DFT results

DFT-PBE run on RbNa3Mg4F12 (space group Im-3m) (remark: doubtful) finished: orientationally averaged effective hole mass (harmonic average) = 3.402 m_0
DFT-r2SCAN run on SnSiGe2O8 (space group P-1) finished: orientationally averaged effective hole mass (harmonic average) = 1.351 m_0, excess enthalpy over a mechanical mixture of C2/m SnGe3O8 and C2/m SnSi3O8 = 10.38 meV per atom
DFT-PBE run on lithium trisulfide (Li2S3) (space group Cmc2_1) finished: orientationally averaged effective hole mass (harmonic average) = 1.175 m_0
DFT (LDA) run on Sn2Ge6SeS7 (space group Cm) finished: orientationally averaged effective hole mass (harmonic average) = 0.472 m_0
PBE+D3(BJ) run on CaCdI4 (space group P2/m) (remark: doubtful) finished: orientationally averaged effective hole mass (harmonic average) = 0.831 m_0
SCAN run on Y2TaNbO8 (space group P2) finished: orientationally averaged effective hole mass (harmonic average) = 1.808 m_0
DFT-r2SCAN run on Zn3CdO4 (space group P-43m) finished: orientationally averaged effective hole mass (harmonic average) = 0.381 m_0
GLLB-SC run on Tl2SrPbI6 (space group C2/m) (remark: doubtful) finished: orientationally averaged effective hole mass (harmonic average) = 1.681 m_0
PBE+D3(BJ) run on ScBiSb2Te6 (space group Pm) (remark: doubtful) finished: orientationally averaged effective hole mass (harmonic average) = 0.144 m_0
r2SCAN+D3(BJ) run on Bi3SbS6 (space group Cm) (remark: doubtful) finished: orientationally averaged effective hole mass (harmonic average) = 3.576 m_0
DFT (LDA) run on 2H-PbI2 (space group P-3m1) finished: orientationally averaged effective hole mass (harmonic average) = 0.904 m_0
rev-vdW-DF2 run on orthorhombic tin(II) selenide (space group Pnma), freestanding sheet, 3L finished: orientationally averaged effective hole mass (harmonic average) = 0.220 m_0
vdW-DF-C09 run on Bi2Sb2Se3Te3 (space group Cm) (remark: doubtful: the gap is so narrow that the bands may be inverted) finished: orientationally averaged effective hole mass (harmonic average) = 0.091 m_0
optB88-vdW run on 3R-WS2 (space group R3m), sheet, 1 layer (remark: doubtful) finished: orientationally averaged effective hole mass (harmonic average) = 0.443 m_0
DFT-PBE run on Mg2SnZrO6 (space group I4/m) (remark: doubtful) finished: orientationally averaged effective hole mass (harmonic average) = 1.504 m_0
DFT-PBEsol run on HfPtSSe3 (space group Cm), freestanding sheet, 1 layer thick finished: orientationally averaged effective hole mass (harmonic average) = 0.351 m_0